First-principles data

* α-RuP$_4$ (010), P-terminated, with P and Ru beneath, from the bulk band edges: HSE06 conduction band minimum below the vacuum level 4.16 eV
* C$_2$H$_6$CdO$_6$ (001) in P2$_1$/c, HO-terminated, with half a layer of H, H and CO beneath, from the bulk band edges: HSE06 conduction band minimum below the vacuum level 1.53 eV